Simulation summary

PET-OMat-S (machine-learned potential) predicts that Fe7Pb (I4/mmm) has a softest optical mode frequency at q = 0 (negative if unstable) of 102.6 cm⁻¹.